Calculated properties

Formula & Symmetry & Case & Method & Remark & Result \\
\hline
Cu & Fm$\bar{3}$m & zinc impurity atom on the (111) facet, unreconstructed stepped (332) slab, type-B close-packed step edge with a triangular microfacet, terraces 11.7 Å across, 7.6 Å of step per Zn impurity, with Zn on an outermost-layer Cu site at the centre of the terrace taken as zero & RPBE on rescaled PBEsol geometries & not checked against measurements; sensitive to the k-mesh & site energy (in place of a step-edge Cu atom) -0.05 eV; site energy (in place of a top-layer Cu atom at the step's foot) 0.15 eV; site energy (attached to the step as an adatom, with the extra Cu atom at the bulk's energy) 0.15 eV; site energy (as an adatom on the terrace, with the extra Cu atom at the bulk's energy) 0.50 eV \\
BP & F-43m & interstitial Li at the coherent twin boundary on (111), a rotation twin, charge +1, relative to its lowest site in the bulk on the polar fault's lower-energy side & HSE06 on r2SCAN geometries (VASP) & not checked against measurements; uncertain by about 0.005 eV from the potential step across the fault & site energy (0.1 Å from the fault's middle towards the anion face, beside 3 B and 3 P) 0.014 eV \\